Computed values

r²SCAN predicts that the (101) surface of Sc2Mg2Ag (space group I4/mmm) (ending in Mg over Sc) has an E_vac − E_F of 3.49 eV.
r2SCAN+U predicts that Ba3NiNb2O9 (space group P-3m1) has a d_NN(Nb–O) of 1.93 Å, a d_NN(Ni–O) of 2.11 Å and a d_NN(Ba–O) of 2.87 Å.
r²SCAN gives H in an interstitial position adjacent to H in an interstitial position in fluorite CaF2 a complex binding energy ((H_i–H_i)[2+] formed from H_i[+] + H_i[+], energy released on pairing) of -0.46 eV, a complex binding energy ((H_i–H_i)[0] formed from H_i[-] + H_i[+], energy released on pairing) of 3.85 eV and a complex binding energy ((H_i–H_i)[2-] formed from H_i[-] + H_i[-], energy released on pairing) of -0.16 eV.
HSE06 predicts that a random solid solution of ZrSe1.875S1.125 (space group P2_1/m) has a calculated bandgap of 1.45 eV.